Calculated properties

r2SCAN+D3(BJ) gives BaPdSn3 (space group I4mm) a density of states within about 0.4 eV of the Fermi level of 0.335 states/eV per atom.
PBEsol predicts that Hf_U in uranium antimonide (space group Fm-3m, no. 225) (1 in 16) has a density of states within about 0.4 eV of the Fermi level of 3.125 states/eV per atom, a spin polarisation near the Fermi level of 81.26 %, a net spin moment of the cell of 38.84 μB and a largest spin moment on one atom of 2.257 μB.